Computed values

[r2SCAN+U] Sr7Mn4O15 (P21/c, #14), temperature: 300 K: heat-carrier mean free path (median) = 17 nm, median phonon group velocity (heat-carrying modes) = 2.9 km/s, median lifetime of heat-carrying phonons = 5.5 ps